PET-MAD predicts that the (131) surface of ZrTi5N6 (C2/m) has a MLIP molecular adsorption energy of H2O (MLIP-relaxed structures) of -0.79 eV.